Simulation summary

VN(100)/Pt(100), coincidence cell 3 | r²SCAN+rVV10 | ideal work of separation (W_sep) 2.80 J m-2 | minimum interfacial distance 2.13 Å | contact potential difference Φ(VN) − Φ(Pt) -2.25 eV
Na2TiMn2As2O2 (I4/mmm) | r2SCAN | volume per atom 14.9 Å³/atom
film of TiC(100) on HfSiO₄(110) | r²SCAN+rVV10 with HSE06 band edges (remark: this method failed a lab check: a barrier's change between two metals on one substrate) | n-type SBH 2.79 eV | p-type SBH 4.50 eV
film of TaC(100) on NaBr(100) | r²SCAN+rVV10 with HSE06 band edges (remark: this method failed a lab check: a barrier's change between two metals on one substrate) | n-type SBH 1.75 eV | p-type SBH 3.59 eV
CaErIr2 (P4/mmm), (102) surface | r2SCAN | γ_surf 1.43 J m-2
Zr2Si (I4/mcm), partner: Zn(0001) | r²SCAN+rVV10 | work of adhesion to Zn(0001) (r2SCAN+rVV10) 3.33 J m-2 | wetting ratio W_ad/2γ with Zn(0001) (r²SCAN+rVV10) 2.79
Sr₃Si in contact with HfO₂ | r2SCAN (remark: a learned potential made the glass; this method failed a lab check: effective work function on HfO₂) | effective work function (EWF) 3.22 eV
film of Ag(100) on GaF₃(112̄0), coincidence cell 3 | r²SCAN+rVV10 with HSE06 band edges (remark: this method failed a lab check: a barrier's change between two metals on one substrate) | n-type SBH 0.236 eV | p-type SBH 7.53 eV
CuBSe₂(110) covered by CaMgC₂O₆(101̄4) | r²SCAN+rVV10 with HSE06 band edges | valence-band offset (CaMgC₂O₆ minus CuBSe₂) -3.49 eV | conduction-band offset (CaMgC₂O₆ minus CuBSe₂) 1.36 eV
Tc(0001)/CaO(100) | r²SCAN+rVV10 | minimum interfacial distance 2.39 Å | interfacial dipole energy 2.74 eV
W₂ReC₃ (P6̄m2) | r2SCAN | E_form -0.07 eV/atom
rhombohedral GeTe(112̄0) covered by LiI(110) | r²SCAN+rVV10 with HSE06 band edges | valence-band offset (LiI minus GeTe) -2.02 eV | conduction-band offset (LiI minus GeTe) 2.24 eV
Os(0001) on TaN(10−11) (ε-TaN structure) | r²SCAN+rVV10 | separation work 3.95 J m-2 | work of adhesion (limited to the metal's work of cohesion) 3.95 J m-2 | equilibrium wetting angle θ_eq 85.1 deg | interfacial spacing d 1.73 Å
MgO(100)/InAs(110), coincidence cell 2 | r²SCAN+rVV10 | ideal work of separation (W_sep) 0.288 J m-2 | minimum interfacial distance 3.05 Å | interfacial dipole energy -0.228 eV
InS(010) covered by NaBr(110), coincidence cell 2 | r²SCAN+rVV10 with HSE06 band edges | valence-band offset (NaBr minus InS) -1.70 eV | conduction-band offset (NaBr minus InS) 1.75 eV
YBiHf₂O₈ (P2) | r2SCAN | density ρ 8.36 g cm⁻³ | energy relative to the most stable decomposition products 40 meV/atom | E_coh 6.45 eV/atom
WC(101̄1)/LaZn₅(101̄0) | r²SCAN+rVV10 | ideal work of separation (W_sep) 3.13 J m-2 | minimum interfacial distance 1.98 Å | contact potential difference Φ(WC) − Φ(LaZn₅) 0.0325 eV
junction between In₀.₃₇₅Al₀.₆₂₅P₀.₉₃₇₅Sb₀.₀₆₂₅ and Hg₀.₃₁₂₅Zn₀.₆₈₇₅S₀.₄₃₇₅Te₀.₅₆₂₅ grown on In₀.₃₁₂₅Ga₀.₆₈₇₅As(110) | HSE06 with spin–orbit coupling | valence-band offset (In₀.₃₇₅Al₀.₆₂₅P₀.₉₃₇₅Sb₀.₀₆₂₅ minus Hg₀.₃₁₂₅Zn₀.₆₈₇₅S₀.₄₃₇₅Te₀.₅₆₂₅) -0.253 eV | calculated band gap of In₀.₃₇₅Al₀.₆₂₅P₀.₉₃₇₅Sb₀.₀₆₂₅ 1.83 eV | calculated band gap of Hg₀.₃₁₂₅Zn₀.₆₈₇₅S₀.₄₃₇₅Te₀.₅₆₂₅ 1.18 eV
PtTeS on MoSe2 | HSE06 with r²SCAN's spin-orbit shift | calculated band gap of MoSe₂ 1.79 eV | calculated band gap of PtTeS 1.23 eV
NbP(101)/GaSb(110) | r²SCAN+rVV10 (remark: this method failed a lab check: work of separation) | ideal work of separation (W_sep) 1.65 J m-2
P63/mmc Hf(10-10) on Pmc21 AlGaN2(110) [wurtzite (10-10)], fit 2 | r²SCAN+rVV10 | minimum interfacial distance 2.03 Å | interfacial dipole energy -0.217 eV
Fm-3m ScN(100) on Pna21 MgSiN2(100), fit 2 | r²SCAN+rVV10 | ideal work of separation (W_sep) 1.61 J m-2 | minimum interfacial distance 1.84 Å | interfacial dipole energy -0.875 eV
Bi₂Cd₂O₇ (Fd3̄m) | r2SCAN | E_form -1.03 eV/atom
Ta₅Ga₂N (I4/mmm), (107) surface plane | r2SCAN | γ_surf 1.86 J m-2